Simulation summary

## monoclinic Ca2LaTaO6 (space group #7)
DFT (r2SCAN) results
Raman shift of the strongest line: 753 cm-1
percentage of the total Raman spectral area in the strongest line: 14
scattering efficiency of the strongest Raman-active phonon: 58 ×10⁻⁹ per cm per sr
spectrally integrated Raman efficiency (all bands): 420 ×10⁻⁹ per cm per sr
orientationally averaged clamped-ion permittivity: 4.11

## Ge2TeS2 (space group Cc)
r²SCAN+rVV10 and r²SCAN results
Raman shift of the strongest line: 89 cm-1
percentage of the total Raman spectral area in the strongest line: 30
scattering efficiency of the strongest Raman-active phonon: 16000 ×10⁻⁹ per cm per sr
spectrally integrated Raman efficiency (all bands): 54000 ×10⁻⁹ per cm per sr
orientationally averaged clamped-ion permittivity: 6.39

## monoclinic Mg2(AsO4)F (space group #9)
DFT (r2SCAN) results
Raman shift of the strongest line: 880 cm-1
percentage of the total Raman spectral area in the strongest line: 16
scattering efficiency of the strongest Raman-active phonon: 29 ×10⁻⁹ per cm per sr
spectrally integrated Raman efficiency (all bands): 180 ×10⁻⁹ per cm per sr
orientationally averaged clamped-ion permittivity: 2.65

## orthorhombic CdZn4Se4S (space group #44)
DFT (r2SCAN) results
Raman shift of the strongest line: 284 cm-1
percentage of the total Raman spectral area in the strongest line: 17
scattering efficiency of the strongest Raman-active phonon: 36 ×10⁻⁹ per cm per sr
spectrally integrated Raman efficiency (all bands): 210 ×10⁻⁹ per cm per sr
orientationally averaged clamped-ion permittivity: 6.25

## tetragonal ZnHfN2 (space group #122)
DFT (r2SCAN) results
Raman shift of the strongest line: 622 cm-1
percentage of the total Raman spectral area in the strongest line: 40
scattering efficiency of the strongest Raman-active phonon: 380 ×10⁻⁹ per cm per sr
spectrally integrated Raman efficiency (all bands): 950 ×10⁻⁹ per cm per sr
orientationally averaged clamped-ion permittivity: 6.26

## cubic ZrAuIn (space group #216)
DFT (r2SCAN) results
Raman shift of the strongest line: 175 cm-1
percentage of the total Raman spectral area in the strongest line: 71
scattering efficiency of the strongest Raman-active phonon: 6000 ×10⁻⁹ per cm per sr
spectrally integrated Raman efficiency (all bands): 8400 ×10⁻⁹ per cm per sr
orientationally averaged clamped-ion permittivity: 20.70

## hexagonal GeI2 (germanium(II) iodide) (space group #186)
r²SCAN+rVV10 and r²SCAN results
Raman shift of the strongest line: 105 cm-1
percentage of the total Raman spectral area in the strongest line: 86
scattering efficiency of the strongest Raman-active phonon: 3200 ×10⁻⁹ per cm per sr
spectrally integrated Raman efficiency (all bands): 3700 ×10⁻⁹ per cm per sr
orientationally averaged clamped-ion permittivity: 7.26

## orthorhombic Lu3AlO6 (space group #36)
DFT (r2SCAN) results
Raman shift of the strongest line: 621 cm-1
percentage of the total Raman spectral area in the strongest line: 9
scattering efficiency of the strongest Raman-active phonon: 12 ×10⁻⁹ per cm per sr
spectrally integrated Raman efficiency (all bands): 130 ×10⁻⁹ per cm per sr
orientationally averaged clamped-ion permittivity: 3.78

## Bi4V2O11 (space group Cm)
DFT (r2SCAN) results
Raman shift of the strongest line: 937 cm-1
percentage of the total Raman spectral area in the strongest line: 9
scattering efficiency of the strongest Raman-active phonon: 240 ×10⁻⁹ per cm per sr
spectrally integrated Raman efficiency (all bands): 2600 ×10⁻⁹ per cm per sr
orientationally averaged clamped-ion permittivity: 5.14

## MgZn4O5 (space group P3m1)
DFT (r2SCAN) results
Raman shift of the strongest line: 92 cm-1
percentage of the total Raman spectral area in the strongest line: 24
scattering efficiency of the strongest Raman-active phonon: 19 ×10⁻⁹ per cm per sr
spectrally integrated Raman efficiency (all bands): 80 ×10⁻⁹ per cm per sr
orientationally averaged clamped-ion permittivity: 3.95

## orthorhombic CdBeO2 (space group #33)
DFT (r2SCAN) results
Raman shift of the strongest line: 504 cm-1
percentage of the total Raman spectral area in the strongest line: 51
scattering efficiency of the strongest Raman-active phonon: 300 ×10⁻⁹ per cm per sr
spectrally integrated Raman efficiency (all bands): 600 ×10⁻⁹ per cm per sr
orientationally averaged clamped-ion permittivity: 4.15

## thiogallate-type cadmium aluminum selenide
r²SCAN+rVV10 and r²SCAN results
Raman shift of the strongest line: 136 cm-1
percentage of the total Raman spectral area in the strongest line: 64
scattering efficiency of the strongest Raman-active phonon: 1400 ×10⁻⁹ per cm per sr
spectrally integrated Raman efficiency (all bands): 2200 ×10⁻⁹ per cm per sr
orientationally averaged clamped-ion permittivity: 5.61